Calculated properties

Al₂PtIr (R-3m, No. 166), 4 + 4 superlattice; LDA (remark: doubtful: it includes the strain energy of another functional's geometry); energy of formation -0.95 eV per atom
Mo₂Re₂TaTi (Imm2, No. 44), 1 + 1 superlattice; r2SCAN+rVV10 (remark: doubtful: it includes the strain energy of another functional's geometry); energy of formation -0.08 eV per atom
RbCsBr₂Cl₄ (P-3m1, No. 164), 3 + 3 superlattice; HSE06; energy of formation -1.11 eV per atom
AuPd₂W (R-3m, No. 166); RPA@r2SCAN; energy of formation 0.01 eV per atom
anti-CdI2-type Ta₂C; rVV10; energy of formation -0.58 eV per atom [measured: formation enthalpy -51 kcal/mol, or -0.737 eV/atom (298 K)]
Bi₂Eu₄O (I4/mmm, No. 139); r2SCAN (remark: doubtful: it includes the strain energy of another functional's geometry); energy of formation -1.71 eV per atom
CsCN (R3m, No. 160); RPA@r2SCAN; energy of formation -0.45 eV per atom [measured: CsCN (Pm-3m): formation enthalpy -27 kcal/mol (298 K)]
Co₂Fe₂SrBaP₄ (C222, No. 21), 1 + 1 superlattice; LDA (remark: doubtful: it includes the strain energy of another functional's geometry); energy of formation -1.00 eV per atom
CoGe (Pnma, No. 62); HSE06 (remark: doubtful: it includes the strain energy of another functional's geometry); energy of formation 0.06 eV per atom
AuNiIr₃ (P2/m, No. 10), 1 + 1 superlattice; PBEsol; energy of formation 0.18 eV per atom
Pb2Sn4S4TeSe (Cm), 2 + 2 superlattice; r2SCAN; energy of formation -0.45 eV per atom
Mg₂CaSe₃ (P-3m1, No. 164); RPA@r2SCAN; energy of formation -1.76 eV per atom
GaAgSe₂ (P-4m2, No. 115); PBEsol; energy of formation -0.38 eV per atom [measured: GaAgSe2 (I-42d): formation enthalpy -239.4 kJ/mol, or -0.6203 eV/atom (298 K, EMF)]
Sc4Ag2MgCu (C2/m), 2 + 2 superlattice; PBEsol; energy of formation -0.21 eV per atom
WBO₄ (I-4, No. 82); PBEsol; energy of formation -1.96 eV per atom
Co₂Ir₄FeMn (Pmmm, No. 47), 1 + 1 superlattice; HSE06 (remark: doubtful: it includes the strain energy of another functional's geometry); energy of formation -0.02 eV per atom
NiCoPt₆Fe₄ (P4/mmm, No. 123), 1 + 1 superlattice; HSE06 (remark: doubtful: it includes the strain energy of another functional's geometry); energy of formation -0.48 eV per atom
BiHg₂SbAs₂ (Pc, No. 7), 2 + 2 superlattice; PET-OMAD-S (machine-learned potential); energy of formation 0.07 eV per atom
CuFeSr₂O₄ (Amm2, No. 38), 1 + 1 superlattice; PBEsol; energy of formation -1.86 eV per atom
Nb2NiPt (P2/m), 2 + 2 superlattice; PET-OMat-S (machine-learned potential); energy of formation -0.37 eV per atom
YZrCoNiAl (Pmm2), 2 + 2 superlattice; PET-OMat-S (machine-learned potential); energy of formation -0.45 eV per atom
AlWNbTa (P4mm, No. 99), 1 + 1 superlattice; PET-MAD-S 1.6 (machine-learned potential); energy of formation -0.14 eV per atom
ZnSnGePAs (P1); PET-MAD-S 1.6 (machine-learned potential); energy of formation -0.07 eV per atom
Cr₂V (Fd-3m, No. 227); r2SCAN; energy of formation 0.23 eV per atom
Pt₃Al₃Ti₂ (R-3m, No. 166), 2 + 2 superlattice; r2SCAN; energy of formation -0.76 eV per atom
MgAt2 (I-42d); PET-MAD-S 1.6 (machine-learned potential) (remark: doubtful: it relaxed to a cell whose proportions differ from the given one's by over 8%); energy of formation -1.06 eV per atom
FeCu₃S₄ (P-43m, No. 215); SevenNet-l3i5 (machine-learned potential); energy of formation -0.28 eV per atom
Ta4CoNi (Cmme), 1 + 1 superlattice; PET-OMat-S (machine-learned potential); energy of formation -0.24 eV per atom
Co₂RhIrMo₄ (P4/nmm, No. 129), 2 + 2 superlattice; r2SCAN+rVV10; energy of formation -0.03 eV per atom
CuNiSrGe (P6₃mc, No. 186); AM05 (remark: doubtful: it includes the strain energy of another functional's geometry); energy of formation -0.31 eV per atom
BaSrOTe (P4/nmm), 1 + 1 superlattice; GAM; energy of formation -1.89 eV per atom
GaAgS₂ (P3m1, No. 156); PET-OMat-S (machine-learned potential); energy of formation -0.37 eV per atom [measured: GaAgS2 (I-42d): formation enthalpy -302.8 kJ/mol (298 K, EMF)]